Ge vacancy near the SiO$_2$/Ge(001) interface, 0.8 Å into the Ge from interface 1, at a site bonded to 2 Ge + 2 O; HSE (remark: one site in one model; one charge is only metastable; includes a wider rearrangement of the stack; not converged with the cell's size; this method missed its lab check); vertical transition level relative to the Ge valence band maximum, q = +1 → 0 0.01 eV; E(q = 0, geometry of q = +1) − E(q = 0, relaxed geometry) 0.29 eV; offset ΔQ of the potential energy minima in the configuration coordinate diagram, +1/0 3.9 amu^½ Å